{"compound": "Co₅Cu", "space_group": "P3̄m1, #164", "system": "-1.6% equibiaxial strain in (0001)", "method": "WC", "net moment [μB/atom]": 1.34}
{"compound": "Ta₃FeS₆", "space_group": "P6₃22, #182", "system": "FM", "method": "PW91", "net moment [μB/atom]": 0.07}
{"compound": "Ti₂MnOs", "space_group": "Fm3̄m, #225", "system": "under an applied pressure of 1.5 GPa", "method": "revPBE", "net moment [μB/atom]": 0.11}
{"compound": "LaMn₂Si₂", "space_group": "I4/mmm, #139", "measured": "saturation moment per atom 0.616 μB (ThCr2Si2 type, powder, 4.2 K, at 20 kOe, Faraday method)", "method": "MS2", "net moment [μB/atom]": 0.80}